Relaxed structures from a DFT study of these cases:
- Sn on In's site with added F near the interface of amorphous HfO2 on amorphous In2O3
- Sn on In's site near the interface of amorphous HfO2 on amorphous In2O3

They can include metastable forms and reference structures, such as a clean host or a free molecule. Learned potentials proposed many of the starting structures, and made any amorphous part.

A periodic cell (FHf40In51O158Sn), relaxed in HSE06:
251
Lattice="11 0 0 0 11 0 0 0 26.2338" pbc="T T T"
O 10.872 9.497 0.035
Hf 7.711 8.127 0.247
O 9.51 7.162 0.294
O 5.786 9.46 0.293
O 10.992 4.546 0.421
Hf 5.58 5.505 0.359
O 3.879 6.456 0.516
In 9.819 0.23 0.633
O 1.046 0.843 0.577
In 1.791 5.68 0.574
O 7.726 0.857 0.744
O 2.71 3.677 0.995
O 2.742 9.697 1.107
In 5.72 0.349 1.403
In 0.761 2.897 1.433
In 4.236 8.304 1.38
O 3.773 1.282 1.606
O 6.528 7.118 1.634
O 8.652 9.337 1.692
O 9.91 1.95 1.906
In 10.726 8.32 1.921
In 7.95 2.838 2.05
O 5.558 4.617 2.13
O 1.498 7.214 2.073
In 2.11 0.148 2.46
O 6.109 2.03 2.623
In 4.19 3.076 2.699
O 1.013 4.731 2.905
O 8.282 4.685 3.033
O 0.225 10.136 3.102
O 5.663 10.201 3.227
O 1.357 1.936 3.295
In 6.569 5.902 3.442
O 4.205 7.57 3.35
In 7.493 9.201 3.36
In 10.168 5.305 3.624
O 10.023 7.402 3.723
In 2.36 6.436 3.781
In 10.292 1.407 3.933
O 8.261 1.97 4.081
O 3.478 4.521 4.173
In 6.343 0.945 4.535
O 7.179 7.562 4.47
O 2.691 10.534 4.482
O 4.338 2.021 4.616
In 1.571 3.592 4.665
O 10.428 3.397 4.752
In 4.232 9.039 4.848
O 7.913 10.421 4.958
In 0.827 9.579 5.081
O 2.251 8.009 5.293
O 6.413 5.003 5.395
In 8.319 3.549 5.505
O 1.253 5.56 5.568
In 8.959 7.483 5.616
O 10.707 0.424 5.691
O 9.242 5.46 5.687
In 4.793 3.721 5.79
In 3.206 0.866 6.081
O 5.121 10.705 6.091
O 6.681 2.393 6.152
O 1.8 2.495 6.407
O 10.368 8.827 6.462
O 4.669 7.912 6.61
In 9.019 10.497 6.67
In 10.761 4.882 7.024
In 2.603 6.656 6.976
In 6.024 6.306 7.122
O 4.182 5.194 7.216
O 7.615 7.816 7.181
O 4.206 2.326 7.399
O 9.636 3.049 7.399
In 0.351 1.509 7.544
O 1.904 10.826 7.501
In 5.998 1.304 7.739
In 5.778 9.274 7.838
O 7.418 10.719 8.043
O 1.573 4.909 8.125
O 10.166 0.005 8.398
O 10.037 6.261 8.439
O 1.61 7.546 8.521
In 2.977 3.521 8.55
O 7.266 5.098 8.566
In 0.362 9.162 8.587
O 4.731 10.875 8.85
In 8.24 7.077 9.088
O 5.966 7.605 9.104
In 8.733 3.427 9.319
O 1.586 2.023 9.358
In 2.712 0.189 9.486
O 6.493 2.383 9.458
O 9.534 8.805 9.722
In 0.708 5.894 9.75
O 10.571 4.061 9.978
In 8.616 10.697 10.01
In 6.031 4.432 10.127
O 4.042 4.111 10.191
O 1.498 9.776 10.298
O 8.961 1.676 10.517
In 5.662 0.788 10.632
O 6.633 9.959 10.793
O 3.711 0.892 11.206
In 0.557 2.726 11.186
O 7.838 4.199 11.238
O 7.907 7.199 11.186
In 5.673 7.932 11.159
O 3.582 7.383 11.29
O 0.417 7.102 11.405
O 1.69 4.771 11.51
O 5.743 5.832 11.709
In 9.644 8.163 11.792
F 10.902 0.518 11.883
In 3.666 5.378 11.937
In 1.966 8.518 11.859
O 8.748 10.078 12.271
In 8.253 2.502 12.359
O 6.495 1.276 12.455
In 7.675 5.736 12.726
O 10.237 3.552 12.8
In 3.539 2.014 12.889
O 1.518 2.114 12.938
In 0.248 5.42 12.937
O 4.482 3.762 13.134
O 5.754 8.654 13.179
O 0.116 9.014 13.222
In 6.856 10.364 13.168
O 9.53 6.679 13.405
O 3.047 9.055 13.557
Sn 10.114 10.72 13.585
O 9.223 1.492 13.965
O 7.218 3.501 14.089
O 4.077 6.092 14.234
Hf 0.208 2.618 14.516
O 1.274 4.258 14.495
O 1.063 6.693 14.453
O 3.829 0.879 14.562
O 6.851 5.993 14.603
Hf 5.426 4.381 14.814
Hf 4.47 8.109 14.751
In 2.241 10.461 14.787
O 0.464 0.484 14.871
O 9.079 9.403 14.905
Hf 10.56 7.85 15.027
O 6.948 0.339 15.144
Hf 2.457 5.549 15.527
Hf 7.948 2.277 15.573
O 9.679 3.595 15.622
O 6.14 8.382 15.84
O 1.075 8.935 15.778
O 3.586 3.885 15.901
O 3.811 9.783 16.109
Hf 4.961 0.638 16.235
O 5.914 2.643 16.224
O 9.348 6.53 16.239
O 3.29 7.266 16.34
Hf 7.208 6.88 16.441
O 0.994 2.308 16.504
O 9.171 0.986 16.582
Hf 8.206 10.203 16.627
O 5.715 5.422 16.701
Hf 9.421 4.72 17.242
O 10.187 9.846 17.321
O 8.013 3.282 17.448
O 1.723 5.081 17.364
Hf 2.271 8.631 17.381
Hf 0.068 0.762 17.52
O 6.264 10.692 17.466
O 3.707 1.234 17.647
Hf 2.559 3.137 17.615
O 8.012 8.419 17.701
O 1.647 10.52 17.889
Hf 6.238 4.051 17.997
O 0.665 7.53 18.117
O 7.679 5.661 18.228
O 4.387 3.515 18.539
O 10.613 4.453 18.765
Hf 10.018 8.638 18.924
O 8.357 10.5 18.902
O 1.49 1.723 18.973
O 10.075 1.585 19.103
O 3.209 9.085 19.204
Hf 6.534 9.719 19.167
Hf 1.205 5.849 19.339
Hf 2.944 0.206 19.395
O 5.865 7.856 19.351
O 2.126 3.929 19.626
O 3.127 6.307 19.582
O 4.98 10.793 19.926
O 9.007 7.248 19.959
O 6.138 4.494 20.074
Hf 0.239 2.969 20.156
Hf 7.145 6.421 20.225
O 10.482 9.967 20.33
Hf 8.918 0.635 20.492
Hf 4.084 3.701 20.513
Hf 4.015 7.701 20.508
O 0.441 7.504 20.593
O 7.2 1.833 20.659
O 3.666 1.745 20.808
O 7.143 10.254 21.126
O 0.283 4.954 21.16
O 1.937 10.77 21.224
O 8.428 5.157 21.309
O 9.591 2.508 21.384
O 5.475 6.696 21.494
Hf 5.631 0.81 21.585
Hf 0.85 9.127 21.771
Hf 7.438 3.527 21.873
Hf 9.886 6.565 21.854
O 1.1 2.505 22.004
O 3.194 4.732 21.98
O 2.765 8.095 22.033
O 7.794 7.597 22.06
O 5.368 2.89 22.167
O 9.294 0.145 22.434
O 10.004 8.54 22.671
Hf 2.479 1.098 22.825
O 4.252 10.952 22.753
Hf 8.034 9.569 22.923
Hf 1.318 4.477 23.003
O 0.695 6.503 23.141
O 6.441 4.825 23.202
Hf 10.232 1.806 23.311
Hf 6.424 6.844 23.389
O 8.205 2.8 23.546
O 6.767 0.349 23.556
Hf 4.424 4.413 23.626
O 6.14 8.869 23.661
O 0.82 0.61 23.817
O 3.01 2.835 23.829
O 9.292 6.266 23.935
O 4.513 6.464 23.939
O 1.14 9.048 23.851
O 10.767 3.675 24.003
Hf 2.591 7.324 24.012
O 2.486 5.234 24.498
Hf 5.008 10.322 24.565
Hf 10.458 7.881 24.714
O 8.568 9.013 24.832
O 3.138 0.465 24.881
O 3.491 8.94 24.925
O 9.37 1.148 25.047
Hf 7.436 1.775 25.127
In 9.421 4.726 25.342
O 6.865 6.576 25.405
O 4.99 3.907 25.514
O 5.484 1.138 25.616
O 1.243 7.321 25.601
Hf 1.762 10.144 25.559
In 3.566 2.264 25.891
O 7.863 3.594 26.212

A periodic cell (Hf40In52O158), relaxed in r2SCAN:
250
Lattice="11 0 0 0 11 0 0 0 26.2338" pbc="T T T"
O 10.878 9.489 0.001
Hf 7.706 8.146 0.23
O 5.835 9.471 0.227
Hf 5.568 5.501 0.333
O 9.512 7.141 0.259
O 10.978 4.592 0.421
O 3.881 6.479 0.499
O 1.062 0.833 0.551
In 1.796 5.714 0.627
In 9.822 0.225 0.652
O 7.716 0.863 0.743
O 2.708 3.699 0.982
O 2.802 9.692 1.098
In 5.711 0.345 1.385
In 0.755 2.916 1.402
In 4.318 8.302 1.437
O 3.767 1.285 1.579
O 6.486 7.186 1.62
O 8.671 9.351 1.649
O 9.896 2.002 1.855
In 10.732 8.344 1.911
In 7.918 2.888 2.045
O 5.552 4.625 2.098
O 1.54 7.296 2.083
In 2.124 0.16 2.448
O 6.082 2.035 2.603
In 4.171 3.08 2.695
O 1.018 4.791 2.877
O 0.189 10.209 3.048
O 8.204 4.729 3.078
O 5.611 10.131 3.168
O 1.364 1.969 3.264
In 7.508 9.202 3.337
O 4.292 7.448 3.391
In 6.408 5.982 3.466
In 10.134 5.351 3.581
O 10.015 7.465 3.716
In 2.356 6.444 3.796
In 10.279 1.422 3.885
O 8.245 1.982 4.035
O 3.49 4.52 4.174
In 6.327 0.955 4.516
O 7.154 7.598 4.494
O 2.693 10.545 4.456
O 4.335 1.996 4.614
In 1.561 3.61 4.65
O 10.416 3.429 4.714
In 4.244 9.028 4.827
O 7.882 10.458 4.927
In 0.806 9.602 5.039
O 2.247 8.047 5.264
In 8.271 3.617 5.407
O 6.374 5.029 5.401
O 1.274 5.588 5.567
In 8.949 7.523 5.643
O 10.701 0.465 5.662
O 9.222 5.498 5.651
In 4.775 3.709 5.804
In 3.206 0.853 6.093
O 6.687 2.421 6.138
O 5.128 10.681 6.1
O 1.846 2.538 6.411
O 10.361 8.89 6.457
O 4.617 7.867 6.606
In 8.986 10.551 6.651
In 10.746 4.935 6.984
In 2.633 6.711 6.974
In 6.019 6.301 7.14
O 7.568 7.883 7.184
O 4.173 5.157 7.292
O 4.226 2.301 7.439
O 9.667 3.09 7.407
In 0.321 1.568 7.474
O 1.853 10.844 7.516
In 6.035 1.317 7.734
In 5.753 9.27 7.809
O 1.548 4.954 8.135
O 7.408 10.727 8.101
O 10.083 6.508 8.252
O 10.131 0.082 8.389
In 3 3.582 8.53
In 0.33 9.218 8.524
O 7.301 5.125 8.591
O 1.716 7.685 8.558
O 4.668 10.87 8.863
In 8.253 7.136 9.08
O 5.943 7.606 9.108
O 1.528 2.098 9.347
In 8.69 3.448 9.28
In 2.631 0.22 9.496
O 6.652 2.347 9.498
In 0.693 6.085 9.644
O 9.526 8.854 9.727
O 10.356 4.431 10.024
In 8.647 10.781 9.996
In 6.041 4.44 10.136
O 4.078 3.952 10.267
O 1.299 9.927 10.405
In 5.581 0.768 10.579
O 9.3 1.752 10.636
In 0.411 2.922 10.933
O 6.586 9.979 10.889
In 5.627 7.96 11.146
O 7.893 7.259 11.202
O 3.533 7.367 11.244
O 3.611 0.837 11.293
O 7.805 4.189 11.327
O 1.675 4.752 11.389
O 0.408 7.128 11.4
O 5.716 5.874 11.689
In 9.631 8.238 11.795
In 1.951 8.559 11.815
In 3.65 5.354 11.905
O 8.788 10.219 12.236
In 8.222 2.48 12.376
O 6.327 1.344 12.476
In 7.629 5.798 12.725
O 10.411 3.451 12.767
In 0.205 5.428 12.774
In 3.962 1.987 12.917
O 4.622 3.846 13.147
In 6.831 10.37 13.109
O 5.781 8.609 13.23
O 0.069 8.878 13.289
O 9.523 6.615 13.397
O 1.957 2.753 13.583
O 3.039 8.896 13.576
In 9.97 10.598 13.869
O 9.238 1.578 13.99
O 1.6 4.075 14.121
O 0.709 0.588 14.233
O 7.261 3.486 14.173
O 4.107 6.068 14.274
O 3.955 0.735 14.515
Hf 0.129 2.525 14.557
O 0.93 6.304 14.623
O 6.855 6.005 14.655
In 2.27 10.393 14.724
Hf 4.513 8.057 14.766
Hf 5.487 4.383 14.873
Hf 10.548 7.734 15.019
O 8.948 9.144 15.058
O 7.014 0.334 15.159
Hf 7.97 2.244 15.609
Hf 2.534 5.502 15.584
O 9.781 3.631 15.668
O 1.046 8.906 15.751
O 3.603 3.808 15.908
O 6.115 8.356 15.941
O 3.768 9.725 16.129
Hf 4.976 0.609 16.257
O 5.928 2.589 16.271
O 9.332 6.511 16.307
O 9.336 0.914 16.438
O 3.303 7.18 16.391
O 1.015 2.133 16.47
Hf 7.219 6.877 16.51
Hf 8.199 10.168 16.685
O 5.726 5.39 16.765
Hf 9.432 4.713 17.302
O 1.712 4.967 17.349
Hf 2.303 8.62 17.369
O 10.181 9.821 17.398
O 6.207 10.591 17.443
O 8.054 3.225 17.477
O 3.693 1.177 17.649
Hf 2.569 3.051 17.638
Hf 0.058 0.712 17.651
O 8.018 8.419 17.821
Hf 6.261 3.996 18.043
O 1.634 10.463 17.95
O 0.717 7.452 18.084
O 7.695 5.616 18.268
O 4.393 3.462 18.539
O 10.632 4.445 18.803
O 8.254 10.702 18.824
Hf 10.11 8.526 18.938
O 1.487 1.686 19.01
O 10.049 1.63 19.121
O 3.228 9.029 19.204
Hf 6.543 9.699 19.186
Hf 2.958 0.156 19.433
Hf 1.246 5.808 19.354
O 5.877 7.821 19.364
O 2.139 3.885 19.634
O 3.179 6.231 19.576
O 4.982 10.764 19.935
O 9.059 7.17 19.959
O 6.133 4.472 20.092
Hf 0.244 2.962 20.202
Hf 7.159 6.4 20.242
O 10.451 9.937 20.295
Hf 8.888 0.647 20.492
Hf 4.088 3.685 20.526
Hf 4.037 7.646 20.519
O 0.486 7.491 20.564
O 7.181 1.839 20.655
O 3.666 1.724 20.81
O 7.175 10.242 21.106
O 0.313 4.943 21.175
O 1.925 10.75 21.221
O 8.441 5.127 21.323
O 9.577 2.513 21.401
O 5.488 6.653 21.515
Hf 5.63 0.799 21.607
Hf 0.863 9.107 21.775
Hf 7.447 3.508 21.895
Hf 9.901 6.531 21.863
O 1.101 2.487 22.019
O 3.196 4.728 21.979
O 7.801 7.594 22.017
O 2.774 8.055 22.031
O 5.359 2.872 22.19
O 9.305 0.137 22.426
O 10.017 8.527 22.648
O 4.238 10.914 22.732
Hf 2.476 1.076 22.848
Hf 8.051 9.559 22.908
Hf 1.328 4.458 23.043
O 6.461 4.804 23.216
O 0.677 6.486 23.169
Hf 10.226 1.796 23.334
Hf 6.481 6.823 23.401
O 6.763 0.345 23.517
O 8.211 2.79 23.559
Hf 4.439 4.408 23.625
O 6.155 8.849 23.634
O 0.81 0.594 23.822
O 2.986 2.835 23.825
O 1.165 9.04 23.833
O 9.237 6.281 23.897
O 10.757 3.677 24.018
O 4.558 6.452 23.961
Hf 2.624 7.312 24.027
O 2.508 5.234 24.505
Hf 5.023 10.303 24.556
Hf 10.472 7.88 24.706
O 8.578 9.014 24.81
O 3.139 0.446 24.862
O 3.519 8.924 24.906
O 9.359 1.126 25.048
Hf 7.425 1.781 25.142
In 9.391 4.775 25.36
O 6.905 6.553 25.413
O 4.986 3.892 25.506
O 5.477 1.137 25.583
O 1.265 7.341 25.605
Hf 1.784 10.111 25.575
In 3.546 2.257 25.886
O 7.826 3.611 26.198
